dissociative electron attachment to gas-phase Sn(OAc) giving OAc⁻ and Sn / r2SCAN-D4//ωB97X-D3(BJ) (remark: not checked against measurements; an atom's spin-orbit lowering may be too small) / thermochemical threshold at 0 K: 0.97 eV